TiCuZnIn [Pmmm] / DFT-r2SCAN / reflectance trough wavelength: 530 nm / R_min at the reflectivity dip: 38 %
TiNi2Pd [P4/mmm] / DFT-r2SCAN / reflectance trough wavelength: 600 nm / R_min at the reflectivity dip: 64 %
Sc4NiRu2Zn [R-3m] / DFT-r2SCAN / reflectance trough wavelength: 520 nm / R_min at the reflectivity dip: 40 %
RhPtZn2 [Fm-3m] / DFT-r2SCAN / reflectance trough wavelength: 430 nm / R_min at the reflectivity dip: 45 %
HfZrRhZn [P4mm] / DFT-r2SCAN / reflectance trough wavelength: 390 nm / R_min at the reflectivity dip: 39 %
YMgAl3 [Cmcm] / DFT-r2SCAN / reflectance trough wavelength: 630 nm / R_min at the reflectivity dip: 58 %
Fr2Te2Se3 [C2/m] / r2SCAN+rVV10 / reflectance trough wavelength: 460 nm / R_min at the reflectivity dip: 30 %
ScMgPdAu [F-43m] / DFT-r2SCAN / reflectance trough wavelength: 400 nm / R_min at the reflectivity dip: 31 %